DFT (r2SCAN) gives Y2MgCu9 [R-3m] a mean Bader charge (Y) of 1.52 e, a mean Bader charge (Mg) of 1.57 e and a mean Bader charge (Cu) of -0.51 e. r²SCAN+rVV10 shifted to the HSE06 gap gives Sn(NH3)2F4 [P21/c, no. 14] a refractive index at long wavelengths of 1.50, an electronic permittivity of 2.26, a refractive index at 589 nm of 1.51, a birefringence at long wavelengths of 0.005, a birefringence at 589 nm of 0.005 and a Abbe number of 79. DFT (r2SCAN) gives In12Ga4Rh2O15 [Pmn21, no. 31] a distance to the next valence band of 0.00 eV. DFT (r2SCAN) predicts that Pt2Cu3Zn3 [Pmmm, no. 47] has a unscreened plasma energy of free electrons of 6.64 eV, a least unscreened plasma energy over polarisations of 5.50 eV, a plasmonic quality −ε1/ε2 at 633 nm of 0.88, a sunlight absorbed by an opaque piece of 29 %, a daylight through a 10 nm film of 35 % and a width of hyperbolic range of 0.00 eV. DFT (r2SCAN) gives LaIrO5 [P-1, no. 2] a volume of 14.7 Å³ per atom. r²SCAN+U gives NaNi2Mo2O10H3 [C2/m] a quadrupole coupling size (Ni) of 9.40 MHz, a highest NQR line (Ni) of 5.03 MHz, a field gradient Vzz (Mo) of -4.89 ×10²¹ V/m², a field gradient's asymmetry (Mo) of 0.41, a quadrupole coupling size (Mo) of 2.60 MHz and a highest NQR line (Mo) of 0.756 MHz. r²SCAN+rVV10 gives Ag4GeSb3Te8 [R-3m] an interband ε2 (0.5 eV) of 1.8, an interband ε2 (0.75 eV) of 4.6, an interband ε2 (1 eV) of 14, an interband ε2 (1.25 eV) of 27, an interband ε2 (1.5 eV) of 44 and an interband ε2 (2 eV) of 53. DFT (r2SCAN) gives Ba8ZnSn2 [C2/m, no. 12] a calculated band gap with spin-orbit coupling of 0.00 eV. r²SCAN+U predicts that Ba2FeAs2O6 [C2/m, no. 12] has a gap slope with pressure of -85.9 meV/GPa, a calculated gap slope with log volume of 2.87 eV, a calculated least direct gap slope with log volume of 2.83 eV, a log moment slope with log volume of -0.01 and a hydrostatic bulk modulus of 33.4 GPa. r²SCAN+rVV10 predicts that C16H10N2OS [P-1, no. 2] has an elastic constant (C45) of -3.6 GPa, an elastic constant (C46) of -0.1 GPa and an elastic constant (C56) of -0.2 GPa. DFT (r2SCAN) gives BiZn2ScO6 [R3, no. 146] a shear modulus of 69.0 GPa, a Young's modulus of 182 GPa, a Poisson ratio of 0.32, a density of 6.85 g/cm³, a hydrostatic bulk modulus of 165 GPa and a universal anisotropy index of 0.07. DFT (r2SCAN) predicts that Sc5AgIn6 [Immm, no. 71] has a mean Bader charge (Sc) of 1.31 e, a mean Bader charge (Ag) of -0.52 e and a mean Bader charge (In) of -1.00 e. DFT (r2SCAN) gives Y2Rh6B [Fm-3m, no. 225] a states at the Fermi level per eV per atom of its element (Y 4d) of 0.30, a states at the Fermi level per eV per atom of its element (Rh 4d) of 0.71 and a states at the Fermi level per eV per atom of its element (B 2p) of 0.22. DFT (r2SCAN) predicts that InO2H [Pnnm, no. 58] has a field gradient Vzz (In) of -3.35 ×10²¹ V/m², a field gradient's asymmetry (In) of 0.77, a quadrupole coupling size (In) of 62.6 MHz, a highest NQR line (In) of 9.91 MHz, a field gradient Vzz (O) of 1.34 ×10²¹ V/m² and a field gradient's asymmetry (O) of 0.18. In the lab, CoAl2O4 (Fd-3m) shows a formation enthalpy of -1947 kJ/mol, or -2.8829 eV/atom (298 K). r²SCAN+U predicts that cobalt blue (CoAl2O4) has an energy of formation of -2.83 eV per atom. r²SCAN+rVV10 gives NiRhSb6 [C2/m, no. 12] a volume of 24.5 Å³ per atom.